First-principles data

Al2HfS4 (P6_3/mmc, #194) | r2SCAN+D4 | computed VBM–CBM gap 0.00 eV
Zn2InAsSe2 (Imm2, #44) | DD-r2SCANH with spin-orbit coupling | computed VBM–CBM gap 1.65 eV